First-principles data

Calculations on L12 Pt3Ni with SCAN (remark: doubtful) yield a D(E) averaged from about 0.2 eV below to about 0.2 eV above EF of 1.284 states/eV per atom, a Fermi velocity averaged over the Fermi surface of 3.368 10⁵ m/s and a near-EF spin polarization of -49.58 %.
Calculations on Sc2TaNbGe2 (space group P-4m2) with HSE06 yield a D(E) averaged from about 0.2 eV below to about 0.2 eV above EF of 0.776 states/eV per atom.
Calculations on TaZr2 (space group Cmmm) with BLYP yield a D(E) averaged from about 0.2 eV below to about 0.2 eV above EF of 1.764 states/eV per atom.
With vdW-DF-cx, we obtain for MoAgPt (space group I4mm) (on the lattice of MoRhPt) a D(E) averaged from about 0.2 eV below to about 0.2 eV above EF of 0.530 states/eV per atom and a Fermi velocity averaged over the Fermi surface of 5.486 10⁵ m/s.
Calculations on MgZn8 (space group I4/mmm) with N12 yield a D(E) averaged from about 0.2 eV below to about 0.2 eV above EF of 0.288 states/eV per atom.
Calculations on HfNb3 (space group P4/mmm) with r²SCAN yield a D(E) averaged from about 0.2 eV below to about 0.2 eV above EF of 1.614 states/eV per atom, a Fermi velocity averaged over the Fermi surface of 4.384 10⁵ m/s, an intraband plasma frequency ωp (isotropic average) of 7.807 eV, an intraband plasma energy for polarisation parallel to the basal plane of 7.672 eV, a Drude plasma energy ħω_p along the c axis of 8.072 eV and a ρ0λ averaged over transport directions of 4.619 10⁻¹⁶ Ω m².
Calculations on CaLa3 (space group P-6m2) (on the lattice of CaY3) with AM05 yield a D(E) averaged from about 0.2 eV below to about 0.2 eV above EF of 1.532 states/eV per atom.
Calculations on Ca2Rh3Pd (space group R-3m) (on the lattice of Ca2Rh3Ni) with r2SCAN+rVV10 yield a D(E) averaged from about 0.2 eV below to about 0.2 eV above EF of 0.655 states/eV per atom.
With PBEsol, we obtain for Ga4N2PAs (space group P3m1) a D(E) averaged from about 0.2 eV below to about 0.2 eV above EF of 0.078 states/eV per atom.
Calculations on CaZnGa3 (space group I-4m2) with LDA yield a D(E) averaged from about 0.2 eV below to about 0.2 eV above EF of 0.214 states/eV per atom.
With LDA, we obtain for AgAl5 (space group C2/m) a D(E) averaged from about 0.2 eV below to about 0.2 eV above EF of 0.385 states/eV per atom.
With r2SCAN+SOC, we obtain for CuAg4In3 (space group P-6m2) (remark: doubtful) a D(E) averaged from about 0.2 eV below to about 0.2 eV above EF of 0.372 states/eV per atom.
Calculations on In3Al2NAs4 (space group R3m) (on the lattice of In3Al2NP4) with rSCAN yield a D(E) averaged from about 0.2 eV below to about 0.2 eV above EF of 0.043 states/eV per atom.
With SOGGA, we obtain for LaCu4In (space group Cmmm) a D(E) averaged from about 0.2 eV below to about 0.2 eV above EF of 0.542 states/eV per atom.
Calculations on PdAg3 (space group P63/mmc) with LDA yield a D(E) averaged from about 0.2 eV below to about 0.2 eV above EF of 0.272 states/eV per atom and an energy relative to the Pm-3m phase of 7.06 meV/atom.
Calculations on Ga4N2AsSb (space group P3m1) with TASK yield a D(E) averaged from about 0.2 eV below to about 0.2 eV above EF of 0.177 states/eV per atom.
With PBEsol, we obtain for LaTi2Ir2 (space group I4/mmm) a D(E) averaged from about 0.2 eV below to about 0.2 eV above EF of 0.943 states/eV per atom, a GH of 33.44 GPa, a Hill Young's modulus EH of 93.26 GPa, an elastic stiffness c11 of 193.9 GPa, an elastic stiffness c12 of 126.4 GPa and an elastic stiffness c13 of 122.2 GPa.
With rVV10, we obtain for Ta2NiAl3 (space group R-3m) a D(E) averaged from about 0.2 eV below to about 0.2 eV above EF of 0.533 states/eV per atom.
Calculations on W2Ru3Al3 (space group Amm2) with LDA yield a D(E) averaged from about 0.2 eV below to about 0.2 eV above EF of 0.463 states/eV per atom.
Calculations on Ir7Rh2 (space group P-31m) with PBEsol yield a D(E) averaged from about 0.2 eV below to about 0.2 eV above EF of 0.997 states/eV per atom, a GH of 230.2 GPa, a Hill Young's modulus EH of 571.3 GPa, an elastic stiffness c11 of 701.5 GPa, an elastic stiffness c12 of 216.5 GPa and an elastic stiffness c13 of 186.1 GPa.
Calculations on HfTiHg (space group P4/nmm) (on the lattice of HfTiAg) with optB88-vdW yield a D(E) averaged from about 0.2 eV below to about 0.2 eV above EF of 0.993 states/eV per atom.
With HSE06, we obtain for WPtAg (space group P4/nmm) (+1.2% biaxial strain in the (001) plane) a D(E) averaged from about 0.2 eV below to about 0.2 eV above EF of 0.333 states/eV per atom, an energy difference ΔE with respect to the unstrained lattice of 4.848 meV/atom and an average in-plane stress (tensile positive) of 4.079 GPa.
Calculations on AuGaSSe (space group P63mc) (on the lattice of InGaSSe) with HSE06+D3(BJ) yield a D(E) averaged from about 0.2 eV below to about 0.2 eV above EF of 0.493 states/eV per atom.
Calculations on NbPdSi (space group I4mm) with AM05 yield a D(E) averaged from about 0.2 eV below to about 0.2 eV above EF of 0.577 states/eV per atom and a Fermi velocity averaged over the Fermi surface of 3.596 10⁵ m/s.
Calculations on Ti3S2Te4 (space group P3m1) (at 4 GPa) with HSE06 (remark: doubtful: the average over energy may be far from the value at the Fermi level itself, and can even change the other way) yield a D(E) averaged from about 0.2 eV below to about 0.2 eV above EF of 0.274 states/eV per atom.
Calculations on Sn3NbS2Se3 (space group P3m1) with rVV10 yield a D(E) averaged from about 0.2 eV below to about 0.2 eV above EF of 0.403 states/eV per atom, a GH of 13.17 GPa, a Hill Young's modulus EH of 34.99 GPa, an elastic stiffness c11 of 80.08 GPa, an elastic stiffness c12 of 38.97 GPa and an elastic stiffness c13 of 16.06 GPa.
With LDA, we obtain for Nb2TaMo (space group Pmmm) a D(E) averaged from about 0.2 eV below to about 0.2 eV above EF of 1.075 states/eV per atom and a Fermi velocity averaged over the Fermi surface of 5.644 10⁵ m/s.
With r2SCAN+SOC, we obtain for Ta4Nb2C3 (space group P31m) a D(E) averaged from about 0.2 eV below to about 0.2 eV above EF of 0.226 states/eV per atom.
With AM05, we obtain for Ba2Au2Sn (space group Immm) a D(E) averaged from about 0.2 eV below to about 0.2 eV above EF of 0.345 states/eV per atom.
With HISS+SOC, we obtain for TiGeAs (space group P4/nmm) a D(E) averaged from about 0.2 eV below to about 0.2 eV above EF of 0.304 states/eV per atom.
With LDA, we obtain for CaPdNiP2 (space group I-4m2) (+3.6% uniaxial strain along [001], other dimensions held) a D(E) averaged from about 0.2 eV below to about 0.2 eV above EF of 0.482 states/eV per atom.
With r²SCAN, we obtain for ZrAuZnSn (space group Pmmm) a D(E) averaged from about 0.2 eV below to about 0.2 eV above EF of 0.334 states/eV per atom, a Fermi velocity averaged over the Fermi surface of 6.591 10⁵ m/s, an intraband plasma frequency ωp (isotropic average) of 4.777 eV and a ρ0λ averaged over transport directions of 16.56 10⁻¹⁶ Ω m².